First-principles data

HSE06 on r2SCAN geometries run on an extra Cu atom in amorphous GeSe2, mean over cells' lowest sites (remark: not checked against measurements; a learned potential made the glass; the guest binds to a flaw of the glass in some cells; a charge between them is left out, as it didn't stay on the guest) finished: transition level above valence band (+1/-1) = 0.87 eV
HSE run on ordered GeSe0.75S0.25 (P-1, triclinic), As interstitial defect, chemically ordered alloy (remark: a lower state may be missing; a charge may not be stable; this method missed its lab check) finished: transition level above valence band (+3/+1) = 0.20 eV, transition level below conduction band (+3/+1) = 1.27 eV
DD-RSH-CAM run on ZrO2 (P42/nmc), interstitial K (remark: a lower state may be missing; the carriers may be the host's own; this method missed its lab check) finished: transition level above valence band (+1/0) = 5.72 eV, transition level below conduction band (+1/0) = 0.95 eV
DD-RSH-CAM run on hexagonal La2O3 (P-3m1), Ti on La's site (remark: less sure for a partly filled d or f shell; r2SCAN misplaces the host's 4f levels; the host's gap may be too wide; this method missed its lab check) finished: transition level above valence band (+1/0) = 4.57 eV, transition level below conduction band (+1/0) = 1.71 eV, transition level above valence band (0/-2) = 5.59 eV, transition level below conduction band (0/-2) = 0.69 eV, transition level above valence band (-2/-4) = 5.88 eV, transition level below conduction band (-2/-4) = 0.40 eV
HSE run on ordered Hf0.5Zr0.5O2 (Pc, monoclinic), substitutional Cu on the Hf site, spin-polarized, total moment 4 μB at charge state +1 and 3 μB at charge state 0 (remark: one charge is never the lowest (negative U); the same atoms are lower as another defect; the spin is unsure; the host itself traps this carrier about as well) finished: transition level above valence band (+1/0) = 0.50 eV, transition level below conduction band (+1/0) = 5.12 eV
HISS run on wurtzite GaN, substitutional Nb on the Ga site, spin-polarized, total moment 1 μB at charge state +1 and 2 μB at charge state 0 (remark: this method missed its lab check) finished: transition level above valence band (+1/0) = 3.29 eV, transition level below conduction band (+1/0) = 0.77 eV
DD-r2SCAN run on alpha-quartz SiO2 (P3221), interstitial F next to interstitial H, net spin 1 μB at charge +1 and 0 μB at charge 0, in a metastable form at charge 0 finished: transition level above valence band (+1/0) = 2.20 eV, transition level below conduction band (+1/0) = 8.38 eV
DD-r2SCAN run on β-Si3N4 (P6_3/m, hexagonal), Ir interstitial defect, spin-polarized, total moment 1 μB at charge state 0 and 0 μB at charge state -1 finished: transition level above valence band (0/-1) = 4.01 eV, transition level below conduction band (0/-1) = 2.94 eV
DD-RSH-CAM run on 2H-MoS2 (P63/mmc), Co on Mo's site (remark: less sure for a partly filled d or f shell; this method missed its lab check) finished: transition level above valence band (0/-1) = 0.36 eV, transition level below conduction band (0/-1) = 1.11 eV, transition level above valence band (-1/-2) = 0.90 eV, transition level below conduction band (-1/-2) = 0.56 eV
DD-RSH-CAM run on CuAu-I Ga0.5Al0.5As, substitutional C on the Ga site, chemically ordered alloy (remark: this method missed its lab check) finished: transition level above valence band (+1/0) = 1.27 eV, transition level below conduction band (+1/0) = 0.76 eV, transition level above valence band (0/-1) = 1.67 eV, transition level below conduction band (0/-1) = 0.37 eV
HSE06 + a hydrogenic model with r2SCAN's band mass run on anatase TiO2, substitutional Nb on the Ti site (remark: less sure for a partly filled d or f shell; the host's gap is unsure; this method missed its lab check) finished: transition level above valence band (+1/0) = 3.68 eV, transition level below conduction band (+1/0) = 0.00 eV [measured: TiO2 (phase not stated): defect level below the conduction band 0.05 eV (for Nb, donor, approximate ionization energy)]
r2SCAN+rVV10 run on an adatom of Ge on free-standing monolayer 2H-WS2 (remark: such values missed their lab check) finished: transition level above valence band (+2/+1) = -0.20 eV, transition level below conduction band (+2/+1) = 2.17 eV, transition level relative to the vacuum level (+2/+1) = -6.15 eV, transition level above valence band (+1/0) = 0.73 eV, transition level below conduction band (+1/0) = 1.25 eV, transition level relative to the vacuum level (+1/0) = -5.22 eV
HSE run on cubic Y2O3, substitutional Na on the Y site, Wyckoff 8a site, 6-fold coordinated by O, mean neighbour distance 2.28 Å (remark: a charge may not be stable; the host's gap may be too narrow) finished: transition level above valence band (+4/+2) = 0.06 eV, transition level below conduction band (+4/+2) = 5.59 eV
PBEsol on r2SCAN geometries run on an extra Co atom in amorphous TiO2, mean over cells' lowest sites (remark: not checked against measurements; a learned potential made the glass) finished: transition level above valence band (+3/+2) = 1.29 eV
DD-RSH-CAM run on 3C-SiC (F-43m, cubic), substitutional Mo on the C site (remark: less sure for a partly filled d or f shell) finished: transition level above valence band (+2/+1) = 1.33 eV, transition level below conduction band (+2/+1) = 1.11 eV, transition level above valence band (+1/0) = 1.93 eV, transition level below conduction band (+1/0) = 0.51 eV
r2SCAN with HSE06 band edges run on LiNbO3-type LiTaO3, Ni interstitial defect (remark: a lower state may be missing; less sure for a partly filled d or f shell; a charge may not be stable; the host's gap is unsure) finished: transition level above valence band (+4/+3) = 1.76 eV, transition level below conduction band (+4/+3) = 3.67 eV, transition level above valence band (+3/+2) = 1.81 eV, transition level below conduction band (+3/+2) = 3.62 eV
HSE run on α-GeSe (Pnma, orthorhombic), substitutional H on the Se site (remark: this method missed its lab check) finished: transition level above valence band (+1/-1) = 0.77 eV, transition level below conduction band (+1/-1) = 0.60 eV
HSE run on alpha-AlF3 (R-3c), As on Al's site (remark: the host's gap may be too narrow) finished: transition level above valence band (+2/0) = 3.85 eV, transition level below conduction band (+2/0) = 6.68 eV, transition level above valence band (-2/-3) = 9.95 eV, transition level below conduction band (-2/-3) = 0.59 eV
HISS run on monoclinic HfO2, substitutional Na on the Hf site, spin-polarized, total moment 3 μB at charge state +2 and 2 μB at charge state +1 (remark: the spin is unsure; the same atoms are lower as another defect; the host itself traps this carrier about as well; this method missed its lab check) finished: transition level above valence band (+2/+1) = 0.87 eV, transition level below conduction band (+2/+1) = 5.71 eV
r2SCAN+rVV10 run on substitutional Ge on the In site in freestanding InSe monolayer (remark: such values missed their lab check) finished: transition level above valence band (+1/0) = 1.45 eV, transition level below conduction band (+1/0) = 0.62 eV, transition level relative to the vacuum level (+1/0) = -4.82 eV, transition level above valence band (0/-1) = 1.93 eV, transition level below conduction band (0/-1) = 0.14 eV, transition level relative to the vacuum level (0/-1) = -4.34 eV
DD-RSH-CAM run on cubic ZnSe, substitutional As on the Se site (remark: a lower state may be missing; this method missed its lab check) finished: transition level above valence band (+1/0) = 0.33 eV, transition level below conduction band (+1/0) = 2.76 eV, transition level above valence band (0/-1) = 0.93 eV, transition level below conduction band (0/-1) = 2.15 eV [measured: ZnSe (F-43m): defect level above the valence band 110 meV (for As, acceptor, approximate value)]
G₀W₀@r2SCAN + r2SCAN relaxation energies run on Si2ON2 (Cmc21), interstitial Ag (remark: a lower state may be missing; less sure for a partly filled d or f shell; the carriers may be the host's own; the host's gap may be too narrow; not converged with the cell's size; not checked against measurements) finished: transition level above valence band (+1/-1) = 5.50 eV
dielectric-dependent range-separated hybrid r2SCAN run on Mo-substitutional P in freestanding ML 2H-MoTe2 (remark: such values missed their lab check) finished: transition level above valence band (+1/0) = 0.42 eV, transition level below conduction band (+1/0) = 1.48 eV, transition level relative to the vacuum level (+1/0) = -4.97 eV, transition level above valence band (0/-1) = 1.10 eV, transition level below conduction band (0/-1) = 0.81 eV, transition level relative to the vacuum level (0/-1) = -4.30 eV
G₀W₀@r2SCAN + r2SCAN relaxation energies run on zeta-Nb2O5, substitutional Ru on the Nb site (remark: less sure for a partly filled d or f shell; the host's gap is unsure; not converged with the cell's size; not checked against measurements) finished: transition level above valence band (-2/-3) = 3.58 eV
HSE run on InAl7N8 (Cm), interstitial B, an ordered alloy (remark: a lower state may be missing; the host's gap may be too narrow; this method missed its lab check) finished: transition level above valence band (+3/+2) = 2.29 eV, transition level below conduction band (+3/+2) = 2.26 eV, transition level above valence band (+2/+1) = 2.80 eV, transition level below conduction band (+2/+1) = 1.75 eV, transition level above valence band (+1/0) = 3.80 eV, transition level below conduction band (+1/0) = 0.75 eV
G₀W₀@r2SCAN + r2SCAN relaxation energies run on alpha-Al2O3 (R-3c), Pb on Al's site (remark: spin-orbit coupling matters here, and is left out; the host's gap may be too narrow; not converged with the cell's size; not checked against measurements) finished: transition level above valence band (+1/0) = 4.71 eV, transition level above valence band (0/-1) = 4.90 eV
r²SCAN run on zinc-blende GaAs (F-43m, cubic), missing Ga atom, spin-polarized, total moment 3 μB at charge state 0 and 2 μB at charge state -1 (remark: the spin is unsure; this method missed its lab check) finished: transition level above valence band (0/-1) = 0.03 eV, transition level below conduction band (0/-1) = 0.93 eV
r2SCAN with HSE06 band edges run on zinc-blende AlAs (F-43m), Nb on Al's site (remark: less sure for a partly filled d or f shell) finished: transition level above valence band (+1/0) = 0.79 eV, transition level below conduction band (+1/0) = 1.30 eV
DD-RSH-CAM run on rutile SnO2 (P42/mnm), Sc on Sn's site (remark: less sure for a partly filled d or f shell; a lower state may be missing; the carriers may be the host's own; a charge may not be stable; the host's gap may be too wide; this method missed its lab check) finished: transition level above valence band (+1/0) = 1.09 eV, transition level below conduction band (+1/0) = 3.05 eV
DD-RSH-CAM run on MgAl2O4 spinel (Fd-3m), Cr on Mg's site (remark: less sure for a partly filled d or f shell; a charge may not be stable; the carriers may be the host's own; the host's gap may be too wide; this method missed its lab check) finished: transition level above valence band (+4/+3) = 0.15 eV, transition level below conduction band (+4/+3) = 9.08 eV, transition level above valence band (+3/+2) = 0.28 eV, transition level below conduction band (+3/+2) = 8.95 eV
dielectric-dependent range-separated hybrid r2SCAN run on free-standing ML β-ZrNCl containing one C_Cl point defect (remark: such values missed their lab check) finished: transition level above valence band (+2/+1) = 1.19 eV, transition level below conduction band (+2/+1) = 2.69 eV, transition level relative to the vacuum level (+2/+1) = -6.78 eV, transition level above valence band (+1/0) = 2.50 eV, transition level below conduction band (+1/0) = 1.38 eV, transition level relative to the vacuum level (+1/0) = -5.47 eV
r2SCAN+rVV10 + spin-orbit coupling run on 1T-HfSe2 (monolayer, free-standing), defect: Bi adatom (remark: its spin or shape changed in this method; such values missed their lab check) finished: transition level above valence band (+2/+1) = -0.42 eV, transition level below conduction band (+2/+1) = 1.20 eV, transition level relative to the vacuum level (+2/+1) = -6.13 eV, transition level above valence band (+1/0) = 0.62 eV, transition level below conduction band (+1/0) = 0.16 eV, transition level relative to the vacuum level (+1/0) = -5.10 eV